First-principles data

Crystal  Symmetry  Case  Method  Remark  Principal component of A(¹⁷O) with the smallest absolute value [MHz]  Intermediate-magnitude principal value of the ¹⁷O hyperfine tensor [MHz]  Oxygen-17 hyperfine interaction tensor eigenvalue farthest from zero [MHz]  Core-polarization contribution to the ¹⁷O isotropic hyperfine coupling constant [MHz]
m-zirconia  -  Ta substituting for Zr complexed with interstitial O, charge 0, spin 1/2, about C1 symmetry, nucleus: O with 2 O at 2.03 to 2.30 Å and 3 Zr at 2.11 to 2.38 Å, part of the defect and with the most spin  HSE06  this charge is never the stable one  35.8  36.4  -249  83.3
wurtzite zinc oxide  P63mc  Ag substituting for Zn complexed with Li substituting for Zn, charge -1, spin 1/2, about Cs symmetry, nucleus: O with 2 Zn at 1.92 Å, 1 Ag at 2.02 Å and 1 Li at 2.09 Å, 2.02 Å from the atom with the most spin  HSE06  -  15.3  15.8  -112  36.4